Calculated properties

| compound | symmetry | case | theory | surface energy [J m-2] |
|---|---|---|---|---|
| tetragonal Pt<sub>4</sub>Rh<sub>4</sub>Mo(100) surface | #139 | 8.2 Å film | r²SCAN | 2.5 |
| TaCoNi2 | I-4m2 | (100) surface, 5.4 Å film | GGA-PBEsol | 3.1 |
| orthorhombic Ni<sub>2</sub>La<sub>2</sub>Ca(100) surface | #65 | 4.1 Å film | r2SCAN+rVV10 | 0.9 |
| Ca3Zn2As4 | C2/m | (010) surface, 4.1 Å film | r²SCAN | 0.8 |